Calculated properties

Formula; Symmetry; System; Method; Remark; Result; experiment
tetragonal BiTh₂N₂; I4/mmm; (001) surface; r2SCAN; -; adsorption energy of O by r2SCAN -1.108 eV; -
monoclinic BaSrSiS₄; P2₁/m; -; r2SCAN; -; bulk modulus 36 GPa; -
tetragonal Pd₇SnSb₂; I4/mmm; (118) surface; r2SCAN; -; "adsorption energy of O by r2SCAN 1.243 eV; adsorption energy of OOH by r2SCAN 3.68 eV; adsorption energy of O less that of OOH by r2SCAN -2.43 eV"; -
tetragonal Ti₅N₄; I4/m; neutral N vacancy; r2SCAN; -; change of the net moment by a vacancy 0.40 μB; -
monoclinic Cu₂HgSnTeSe₃; Cm; (20-1) surface; r2SCAN; -; surface energy 0.3 J/m²; -
triclinic NaTi₅Te₁₀; P-1; (01-1) surface; r2SCAN+rVV10; -; work function 3.7 eV; -
tetragonal NiRh₃; I4/mmm; (110) surface; r2SCAN; -; surface energy 2.5 J/m²; -
BeCdSn2As4; I-42m; -; r2SCAN+rVV10; -; "elongation of the equilibrium shape 1; flatness of the equilibrium shape 1.07; share of the equilibrium shape on its main form of face 47 %; mean surface energy of the equilibrium shape 0.84 J/m²; formation energy of a 5 nm particle -0.045 eV per atom; sphericity of the equilibrium shape 0.96"; -
tetragonal SrCu₉Si₄; I4/mcm; -; r2SCAN; -; formation energy -0.2 eV per atom; -
PdNb31N32; Pm-3m; -; r2SCAN; -; volume 11 Å³ per atom; -
cubic Al₁₂Si; Im-3; (110) surface; r2SCAN; -; work function 4.2 eV; -
monoclinic HgCd₅O₆; C2/m; Al interstitial; r2SCAN; -; "voltage for one added Al atom 0.67 V; volume that one added Al atom takes up 45.2 Å³; change of the cell's net moment with one Al atom added 0.00 μB"; -
tetragonal Zn₂SiSe₄; I-42m; start: r²SCAN; GW (G0W0 from r2SCAN); -; computed band gap 3.5 eV; -
triclinic CsBa₃Ga₅Se₁₀Cl₂; P1; -; HSE06; -; "computed least direct gap 3.47 eV; computed band gap with spin-orbit coupling 3.33 eV"; -
orthorhombic Bi₃B₅O₁₂; Pnma; Si-for-B substitution; the study of a defect in HSE06 (with r2SCAN+rVV10's lattice and size correction); -; "defect's acceptor level by HSE06, above the valence-band top 4.34 eV; defect's deepest level by HSE06, from the nearer band edge 0.76 eV; Si's donor level below the conduction-band bottom, by HSE06 0.76 eV"; -
Zr2Nb2C3; C2/m; (001) surface; r2SCAN; on (001), with the saddle 0.87 eV below the gas; barrier to splitting gaseous H2O in r2SCAN 0.00 eV; -
orthorhombic Sr₁₁Sb₁₀; Immm; -; r2SCAN; -; formation energy -1.2 eV per atom; -
L12 Pt3Ge; Pm-3m; -; r2SCAN; -; net magnetic moment 0.0 μB per atom; -
orthorhombic Y₂Co₅B₄; Fmmm; (010) surface; r2SCAN; -; adsorption energy of O by r2SCAN -2.90 eV; -
orthorhombic CsLi₂P; Pmmn; -; r2SCAN; -; formation energy -0.7 eV per atom; -
Fe2Al3Si; Fd-3m; -; r2SCAN; -; mean energy of a set of vacancies 0.85 eV; -
monoclinic TaIr₈As₂₃; Pm; (001) surface; r2SCAN; may be polar; surface energy 1.2 J/m²; -
spinel CdAl₂S₄; -; -; r2SCAN+rVV10; -; "density 3.61 g/cm³; energy above competing phases -26 meV/atom; cohesive energy 4.17 eV/atom"; density = 3.65 g/cm³ (spinel, phase made at high pressure)
triclinic CaHf₁₅O₃₁; P1; -; r2SCAN; -; bulk modulus 203 GPa; -